First-principles data

compound; space group; method; result
Ca1 K2 Nb2 O7; I4/mmm; r²SCAN shifted to the HSE06 gap; "direct absorption edge (α = 1 μm⁻¹) 4.19 eV; calculated onset–gap separation (E_onset − E_gap) 1.30 eV; direct absorption edge (α = 10 μm⁻¹) 4.87 eV; direct absorption coefficient at 589 nm 0.00 per μm; ideal solar conversion efficiency of a 0.5 micron thick PV cell without phonon-assisted absorption 0.0 %"
Ba1 Ni1 O2; Cmcm; r²SCAN+U; "stiffness coefficient c11 160 GPa; stiffness coefficient c12 65.7 GPa; stiffness coefficient c13 23.2 GPa; stiffness coefficient c22 166 GPa; stiffness coefficient c23 57.0 GPa; stiffness coefficient c33 155 GPa"
TaV2Se4S2; P3m1; r²SCAN+rVV10; cell volume per atom 21 Å^3/atom
Zr2Pd4Cu3; C2/m; DFT-r2SCAN; "real relative permittivity (n² − k²) at 633 nm 5.2; imaginary relative permittivity (2nk) at 633 nm 20"
La2Ni3Ge5; Ibam; DFT-r2SCAN; "average QTAIM charge of La 1.50 e; average QTAIM charge of Ni -0.40 e; average QTAIM charge of Ge -0.36 e"
C17H14N2O; P-1; r²SCAN+rVV10; "stiffness coefficient c44 5.3 GPa; stiffness coefficient c55 5.6 GPa; stiffness coefficient c66 5.5 GPa; stiffness coefficient c14 0.4 GPa; stiffness coefficient c15 -4.9 GPa; stiffness coefficient c16 2.7 GPa"
Ga2 S1 Te3 Zn1; P1; r²SCAN+rVV10; "bandgap pressure coefficient αP 7.0 meV/GPa; calculated volume deformation potential of the band gap aV -0.28 eV; inverse volume compressibility 39.5 GPa"
NbMnB4; P6/mmm; DFT-r2SCAN; net magnetic moment μ 0.5 Bohr magnetons per atom